First-principles data

compound & case & functional & remark & result \\
\hline
β-Si$_3$N$_4$(0001) surface terminated with 6.0 OH nm⁻² and 6.0 NH nm⁻² & reaction O-H* + RuO4 → O-RuO3(OH)*, 1.50 nm² surface unit cell, gas-phase pressure of 10 Pa & transition-state theory on HSE06-D3(BJ)//r2SCAN+rVV10 & r2SCAN+rVV10 missed its lab check on sticking probabilities; its electronic state is in doubt; the slab has a lower form & Arrhenius activation energy of the reaction from the adsorbed state (250 °C) 1.46 eV; log10 of the rate constant of the reaction from the adsorbed state in s⁻¹ (250 °C) -1.8; log10 of the reverse rate constant in s⁻¹ (250 °C) 10.5; log10 of the forward rate per site in s⁻¹, ignoring the reverse reaction (250 °C) -9.2 \\
amorphous Al2O3 with 7.2 OH per nm² & reaction O-H* + MoCl5 → O-MoCl4* + HCl at a full inhibitor layer of trichloro(propyl)silane (bound by Si(nPr)Cl3 + H* → SiC3H7Cl2* + HCl; 2.7 per nm²), 1.11 nm² cell, gas at 10 Pa & transition-state theory on optB88-vdW//r2SCAN+rVV10 & not checked against measurements; one patch of a glass that a learned potential made; the slab has a lower form; with estimated vibrations & Arrhenius activation energy of the reaction from the adsorbed state (400 °C) 1.34 eV; log10 of the rate constant of the reaction from the adsorbed state in s⁻¹ (400 °C) 1.8; log10 of the reverse rate constant in s⁻¹ (400 °C) 10.8; log10 of the reaction probability per collision (400 °C) -7.8 \\
bare TiN(100) & reaction [C2H3O2]* + Mo(MeCp)(CO)2(NO) → [C2H3O2]Mo(MeCp)(CO)(NO)* + CO (Mo(MeCp)(CO)2(NO) = dicarbonyl(methylcyclopentadienyl)(nitrosyl)molybdenum) at a full inhibitor layer of acetic acid (bound by AcOH → C2H3O2* + ½ H2; 5.6 per nm²), 1.78 nm² cell, gas at 10 Pa & transition-state theory on r2SCAN+rVV10 & not checked against measurements; a higher saddle may lie on the way; an unconfirmed saddle; other bonds change too; with estimated vibrations & Arrhenius activation energy of the reaction from the adsorbed state (250 °C) 2.16 eV; log10 of the prefactor of the reaction from the adsorbed state in s⁻¹ (250 °C) 10.5; log10 of the rate constant of the reaction from the adsorbed state in s⁻¹ (250 °C) -10.3; log10 of the reverse rate constant in s⁻¹ (250 °C) 9.9; log10 of the reaction probability per collision (250 °C) -24.3 \\
SiOCH, modeled as methylated amorphous SiO$_2$ with 2.8 Si-CH$_3$ and 1.4 OH per nm² & reaction O-H* + Ru(dmpd)2 → O-Ru(dmpd)* + Hdmpd (Ru(dmpd)2 = bis(2,4-dimethylpentadienyl)ruthenium) at a full inhibitor layer of bis(dimethylamino)dimethylsilane (bound by SiMe2(NMe2)2 + H* → SiC4H12N* + C2H7N; 0.7 per nm²), 1.45 nm² surface unit cell, gas-phase pressure of 10 Pa & transition-state theory on optB88-vdW//r2SCAN+rVV10 & not checked against measurements; a higher saddle may lie on the way; from a constrained structure, not a true saddle; one patch of a glass that a learned potential made; the slab may have a lower form; the true top may be higher; with estimated vibrations & Arrhenius activation energy of the reaction from the adsorbed state (250 °C) 2.85 eV; log10 of the rate constant of the reaction from the adsorbed state in s⁻¹ (250 °C) -13.1; log10 of the reverse rate constant in s⁻¹ (250 °C) 9.8; log10 of the reaction probability per collision (250 °C) -23.6 \\
bare W(110) & reaction Mo(MeCp)(CO)2(NO) → Mo(MeCp)(CO)(NO)* + CO* (Mo(MeCp)(CO)2(NO) = dicarbonyl(methylcyclopentadienyl)(nitrosyl)molybdenum) at a full inhibitor layer of (dimethylamino)trimethylsilane (bound by SiMe3(NMe2) → SiC5H14N* + ½ H2; 2.0 per nm²), 1.48 nm² cell, gas at 10 Pa & transition-state theory on r2SCAN+rVV10 & not checked against measurements; from a constrained structure, not a true saddle; the inhibitors move aside, over an unknown barrier; the top may be a constrained point on the way into the layer; with estimated vibrations & Arrhenius activation energy of the reaction from the adsorbed state (250 °C) 0.53 eV; log10 of the prefactor of the reaction from the adsorbed state in s⁻¹ (250 °C) 12.1; log10 of the rate constant of the reaction from the adsorbed state in s⁻¹ (250 °C) 6.9; log10 of the reaction probability per collision (250 °C) -6.4 \\
clean Ru(0001) & reaction [C2H5O]* + HfCp(NMe2)3 → NMe2* + [C2H5O]Hf(C5H5)(NMe2)2 (HfCp(NMe2)3 = (cyclopentadienyl)tris(dimethylamido)hafnium) at a full inhibitor layer of ethanol (bound by EtOH → C2H5O* + ½ H2; 5.7 per nm²), less one molecule per cell,, 1.57 nm² surface unit cell, gas-phase pressure of 10 Pa & transition-state theory on r2SCAN+rVV10 & not checked against measurements; from a constrained structure, not a true saddle; the products lie above the transition state; with estimated vibrations & Arrhenius activation energy of the reaction from the adsorbed state (250 °C) 0.61 eV; log10 of the prefactor of the reaction from the adsorbed state in s⁻¹ (250 °C) 8.4; log10 of the rate constant of the reaction from the adsorbed state in s⁻¹ (250 °C) 2.5; log10 of the reverse rate constant in s⁻¹ (250 °C) 7.3; log10 of the reaction probability per collision (250 °C) -10.9 \\
amorphous HfO$_2$ with 6.7×10¹⁴ OH/cm² & reaction O-H* + HfCl4 → O-HfCl3* + HCl at a full inhibitor layer of ethanethiol (bound by EtSH + OH* → C2H5S* + H2O; 3.3 per nm²), 1.19 nm² surface unit cell, gas-phase pressure of 10 Pa & transition-state theory on rev-vdW-DF2//r2SCAN+rVV10 & not checked against measurements; from a constrained structure, not a true saddle; one patch of a glass that a learned potential made; with estimated vibrations & Arrhenius activation energy of the reaction from the adsorbed state (250 °C) 0.57 eV; log10 of the rate constant of the reaction from the adsorbed state in s⁻¹ (250 °C) 7.6; log10 of the reaction probability per collision (250 °C) -0.2 \\
bare Mo(110) & reaction Mo(PhEt)2 → C16H19Mo* + H* (by C-H scission; Mo(PhEt)2 = bis(ethylbenzene)molybdenum) at a full inhibitor layer of 3-hexyne (bound by hexyne → C6H9* + ½ H2; 3.3 per nm²), 1.54 nm² cell, gas at 10 Pa & transition-state theory on r2SCAN+rVV10 & not checked against measurements; with estimated vibrations & Arrhenius activation energy of the reaction from the adsorbed state (250 °C) 1.81 eV; log10 of the prefactor of the reaction from the adsorbed state in s⁻¹ (250 °C) 12.5; log10 of the rate constant of the reaction from the adsorbed state in s⁻¹ (250 °C) -4.9; log10 of the reverse rate constant in s⁻¹ (250 °C) 4.7 \\
clean Cu(111) & reaction MoF6 → MoF5* + F*, 0.88 nm² surface unit cell, gas-phase pressure of 10 Pa & transition-state theory on optB88-vdW//r2SCAN+rVV10 & r2SCAN+rVV10 missed its lab check on sticking probabilities & Arrhenius activation energy of the reaction from the adsorbed state (250 °C) 1.19 eV; log10 of the rate constant of the reaction from the adsorbed state in s⁻¹ (250 °C) 0.6; log10 of the reverse rate constant in s⁻¹ (250 °C) 10.7; log10 of the forward rate per site in s⁻¹, ignoring the reverse reaction (250 °C) -1.5 \\